Crystal, Functional, Remark, Result
β-Al0.25In0.25Ga1.5O3/β-AlIn0.5Ga0.5O3 on β-In0.25Ga1.75O3(010), a dielectric-dependent hybrid + SOC, this method failed a lab check: barrier for holes, hole barrier from the first layer into the second 0.0669 eV
GeSn (Sn fraction 0.0625)/Hg0.125Mg0.875S0.75Se0.125Te0.125 heterojunction (substrate: In0.3125Ga0.6875As(110)), HSE06 + SOC, -, hole barrier from the first layer into the second 2.10 eV; calculated first layer's gap 0.181 eV; calculated second layer's gap 2.60 eV
β-(Al0.125Ga0.875)2O3/β-AlIn0.5Ga0.5O3 heterojunction (substrate: β-AlIn0.5Ga0.5O3(001)), a dielectric-dependent hybrid + SOC, this method failed a lab check: barrier for holes, hole barrier from the first layer into the second 0.0447 eV
Sr0.5Ca0.5ZrO3/PbTiO3 heterojunction (substrate: KTaO3(001)), a dielectric-dependent hybrid + SOC, -, hole barrier from the first layer into the second -1.62 eV; calculated first layer's gap 5.98 eV; calculated second layer's gap 2.37 eV
β-(Al0.125Ga0.875)2O3/β-Al0.75In0.25GaO3 heterojunction (substrate: β-Ga2O3(−201)), a dielectric-dependent hybrid + SOC, this method failed a lab check: barrier for holes, hole barrier from the first layer into the second -0.0928 eV
ZnO/MgZnO (Mg fraction 0.1875) heterojunction (substrate: ZnO(0001)), HSE06 + SOC, this method failed a lab check: barrier for holes, hole barrier from the first layer into the second 0.141 eV
YScO3/SrTiO3 heterojunction (substrate: KTaO3(001)), a dielectric-dependent hybrid + SOC, -, hole barrier from the first layer into the second -0.268 eV; calculated first layer's gap 6.53 eV; calculated second layer's gap 3.37 eV
ZnCdSe (Zn fraction 0.1875)/InP heterojunction (substrate: InP(110)), HSE06 + SOC, -, hole barrier from the first layer into the second -0.287 eV; calculated first layer's gap 1.46 eV; calculated second layer's gap 1.38 eV
β-(In0.125Ga0.875)2O3/β-Al0.25In0.5Ga1.25O3 heterojunction (substrate: β-(In0.125Ga0.875)2O3(001)), a dielectric-dependent hybrid + SOC, this method failed a lab check: barrier for holes, hole barrier from the first layer into the second -0.137 eV
β-(Al0.75Ga0.25)2O3/β-(In0.125Ga0.875)2O3 heterojunction (substrate: β-Al0.25Ga1.75O3(010)), a dielectric-dependent hybrid + SOC, this method failed a lab check: barrier for holes, hole barrier from the first layer into the second -0.104 eV
Sr0.5Pb0.5ZrO3/Sr0.5Pb0.5SnO3 heterojunction (substrate: SrZrO3(001)), a dielectric-dependent hybrid + SOC, -, hole barrier from the first layer into the second 0.386 eV; calculated first layer's gap 4.29 eV; calculated second layer's gap 3.16 eV
AlGaN (Al fraction 0.1875)/AlGaN (Al fraction 0.5) heterojunction (substrate: Al0.1875Ga0.8125N(10−10)), HSE06 + SOC, this method failed a lab check: barrier for holes, hole barrier from the first layer into the second 0.165 eV